Computed values

compound, space group, method, result
Ba2CeNbO6, "I4/m, no. 87", HSE06, sizes of the largest moments within atomic spheres (Ce) 0.93 μB
TlMgTiCl6, "Cc, no. 9", HSE06, sizes of the largest moments within atomic spheres (Ti) 0.83 μB
KMn(SO4)2, "C2/m, no. 12", HSE06, sizes of the largest moments within atomic spheres (Mn) 3.42 μB
RbMgPdCl6, "C2, no. 5", HSE06, sizes of the largest moments within atomic spheres (Pd) 0.55 μB; sizes of the largest moments within atomic spheres (Cl) 0.14 μB
Ba3NiRu2O9, "P-3m1, no. 164", HSE06, sizes of the largest moments within atomic spheres (Ni) 1.75 μB; sizes of the largest moments within atomic spheres (Ru) 1.55 μB; sizes of the largest moments within atomic spheres (O) 0.19 μB
Cs2BO3, P63/mmc, HSE06, sizes of the largest moments within atomic spheres (O) 0.23 μB
Li2Mn3GeO8, "C2/m, no. 12", HSE06, sizes of the largest moments within atomic spheres (Mn) 3.35 μB
La7TcBr12, R-3, HSE06, sizes of the largest moments within atomic spheres (Tc) 0.24 μB; sizes of the largest moments within atomic spheres (La) 0.20 μB